Simulation summary

r2SCAN run on NaRu2P2 (No. 139) finished: Ru 4d contribution to N(EF) in states per eV per Ru atom = 0.70, P 3p contribution to N(EF) in states per eV per P atom = 0.22
r2SCAN run on NiPt3Ga (Cmcm) finished: Ni 3d contribution to N(EF) in states per eV per Ni atom = 1.02, Pt 5d contribution to N(EF) in states per eV per Pt atom = 0.47, Ga 4s contribution to N(EF) in states per eV per Ga atom = 0.052, Ga 4p contribution to N(EF) in states per eV per Ga atom = 0.15
r2SCAN run on CsCl-type MnHg (Pm-3m) finished: Mn 3d contribution to N(EF) in states per eV per Mn atom = 0.51, Hg 5d contribution to N(EF) in states per eV per Hg atom = 0.016
r2SCAN run on Mg2Cu2Ge (C2/c) finished: Cu 3d contribution to N(EF) in states per eV per Cu atom = 0.064, Ge 4s contribution to N(EF) in states per eV per Ge atom = 0.042, Ge 4p contribution to N(EF) in states per eV per Ge atom = 0.38
r2SCAN run on Ce3PdPt2Sn3 (P-62m) finished: Ce 5d contribution to N(EF) in states per eV per Ce atom = 0.34, Ce 4f contribution to N(EF) in states per eV per Ce atom = 0.48, Pd 4d contribution to N(EF) in states per eV per Pd atom = 0.19, Pt 5d contribution to N(EF) in states per eV per Pt atom = 0.098, Sn 5s contribution to N(EF) in states per eV per Sn atom = 0.057, Sn 5p contribution to N(EF) in states per eV per Sn atom = 0.20
r²SCAN+rVV10 run on Cr2SnTe4 (No. 227) finished: Cr 3d contribution to N(EF) in states per eV per Cr atom = 0.74, Sn 5s contribution to N(EF) in states per eV per Sn atom = 0.32, Sn 5p contribution to N(EF) in states per eV per Sn atom = 0.35, Te 5s contribution to N(EF) in states per eV per Te atom = 0.054, Te 5p contribution to N(EF) in states per eV per Te atom = 0.41
r²SCAN+U run on Eu2VO4 (C2/m) finished: Eu 5d contribution to N(EF) in states per eV per Eu atom = 0.037, Eu 4f contribution to N(EF) in states per eV per Eu atom = 3.07, V 3d contribution to N(EF) in states per eV per V atom = 0.88, O 2p contribution to N(EF) in states per eV per O atom = 0.12
r2SCAN run on Ca2MnRh4As3 (No. 115) finished: Ca 3d contribution to N(EF) in states per eV per Ca atom = 0.28, Mn 3d contribution to N(EF) in states per eV per Mn atom = 0.20, Rh 4d contribution to N(EF) in states per eV per Rh atom = 0.49, As 4s contribution to N(EF) in states per eV per As atom = 0.022, As 4p contribution to N(EF) in states per eV per As atom = 0.43
r2SCAN run on Mg2MoRh3 (P4/mmm) finished: Mo 4d contribution to N(EF) in states per eV per Mo atom = 1.14, Rh 4d contribution to N(EF) in states per eV per Rh atom = 0.66
r2SCAN run on MgZn2-type TbTc2 finished: Tb 5d contribution to N(EF) in states per eV per Tb atom = 0.47, Tc 4d contribution to N(EF) in states per eV per Tc atom = 1.30
r2SCAN run on LaNi4ZnGa2 (No. 166) finished: La 5d contribution to N(EF) in states per eV per La atom = 0.65, La 4f contribution to N(EF) in states per eV per La atom = 0.080, Ni 3d contribution to N(EF) in states per eV per Ni atom = 0.47, Zn 3d contribution to N(EF) in states per eV per Zn atom = 0.012, Ga 4s contribution to N(EF) in states per eV per Ga atom = 0.053, Ga 4p contribution to N(EF) in states per eV per Ga atom = 0.37
r2SCAN run on Ca3Cu2In9 (No. 71) finished: Ca 3d contribution to N(EF) in states per eV per Ca atom = 0.33, Cu 3d contribution to N(EF) in states per eV per Cu atom = 0.071, In 5s contribution to N(EF) in states per eV per In atom = 0.064, In 5p contribution to N(EF) in states per eV per In atom = 0.24
r2SCAN run on Zr2Bi (No. 63) finished: Zr 4d contribution to N(EF) in states per eV per Zr atom = 0.90, Bi 6s contribution to N(EF) in states per eV per Bi atom = 0.023, Bi 6p contribution to N(EF) in states per eV per Bi atom = 0.11
r2SCAN run on Sb3O7 (Imma) finished: Sb 5s contribution to N(EF) in states per eV per Sb atom = 0.066, Sb 5p contribution to N(EF) in states per eV per Sb atom = 0.012, O 2p contribution to N(EF) in states per eV per O atom = 0.039
r2SCAN run on LaTa2Co9 (R-3m) finished: La 5d contribution to N(EF) in states per eV per La atom = 0.38, La 4f contribution to N(EF) in states per eV per La atom = 0.091, Ta 5d contribution to N(EF) in states per eV per Ta atom = 0.67, Co 3d contribution to N(EF) in states per eV per Co atom = 0.93
r2SCAN run on NiPdPtSn (No. 129) finished: Ni 3d contribution to N(EF) in states per eV per Ni atom = 0.66, Pd 4d contribution to N(EF) in states per eV per Pd atom = 0.25, Pt 5d contribution to N(EF) in states per eV per Pt atom = 0.39, Sn 5s contribution to N(EF) in states per eV per Sn atom = 0.054, Sn 5p contribution to N(EF) in states per eV per Sn atom = 0.30
r2SCAN run on BaRhZnGa2 (No. 123) finished: Ba 5d contribution to N(EF) in states per eV per Ba atom = 1.40, Rh 4d contribution to N(EF) in states per eV per Rh atom = 0.67, Zn 3d contribution to N(EF) in states per eV per Zn atom = 0.011, Ga 4s contribution to N(EF) in states per eV per Ga atom = 0.027, Ga 4p contribution to N(EF) in states per eV per Ga atom = 0.45
r2SCAN run on HfPtAl5 (No. 123) finished: Hf 5d contribution to N(EF) in states per eV per Hf atom = 0.65, Pt 5d contribution to N(EF) in states per eV per Pt atom = 0.12, Al 3p contribution to N(EF) in states per eV per Al atom = 0.19
r²SCAN+rVV10 run on Sr2PdAuSb2 (No. 187) finished: Sr 4d contribution to N(EF) in states per eV per Sr atom = 0.12, Pd 4d contribution to N(EF) in states per eV per Pd atom = 0.24, Au 5d contribution to N(EF) in states per eV per Au atom = 0.058, Sb 5s contribution to N(EF) in states per eV per Sb atom = 0.015, Sb 5p contribution to N(EF) in states per eV per Sb atom = 0.30
r²SCAN+rVV10 run on Cs2CuCrSe4 (No. 70) finished: Cu 3d contribution to N(EF) in states per eV per Cu atom = 0.26, Cr 3d contribution to N(EF) in states per eV per Cr atom = 1.50, Se 4p contribution to N(EF) in states per eV per Se atom = 0.53
r2SCAN run on Rb2MgZn3F12 (No. 166) finished: Zn 3d contribution to N(EF) in states per eV per Zn atom = 0.49, F 2p contribution to N(EF) in states per eV per F atom = 0.27
r2SCAN run on Cu3SeS (No. 40) finished: Cu 3d contribution to N(EF) in states per eV per Cu atom = 0.38, Se 4p contribution to N(EF) in states per eV per Se atom = 0.89, S 3p contribution to N(EF) in states per eV per S atom = 0.34
r2SCAN run on HgMo6S8 (No. 148) finished: Hg 5d contribution to N(EF) in states per eV per Hg atom = 0.019, Mo 4d contribution to N(EF) in states per eV per Mo atom = 0.93, S 3p contribution to N(EF) in states per eV per S atom = 0.28
r2SCAN run on Pt2AgIn (No. 123) finished: Pt 5d contribution to N(EF) in states per eV per Pt atom = 0.23, Ag 4d contribution to N(EF) in states per eV per Ag atom = 0.060, In 5s contribution to N(EF) in states per eV per In atom = 0.094, In 5p contribution to N(EF) in states per eV per In atom = 0.21